First-principles data

Al–Ti pair (neutral atoms, isolated), head-on impact, CM-frame energies, lowest electronic state obtained by scalar-relativistic PBE0 (remark: not checked against measurements) -> distance of closest approach (at 1 eV) 1.893 Å, distance of closest approach (at 3 eV) 1.742 Å, distance of closest approach (at 10 eV) 1.457 Å, distance of closest approach (at 30 eV) 1.193 Å, distance of closest approach (at 100 eV) 0.919 Å, distance of closest approach (at 300 eV) 0.649 Å